DFT results

compound	case	theory	remark	log10 of the reaction probability per collision from the gas (300 °C, if the layer doesn't block it)
the reaction CH3CH2I* → C2H5* + I* on Ru(0001) precovered with 2.9 CH2CHCH2 per nm²	1.02 nm² cell	harmonic transition-state theory on rev-vdW-DF2	this method missed its lab check on clean surfaces' barriers; the program warned about an electronic state; any barrier to entering the layer is left out	0.0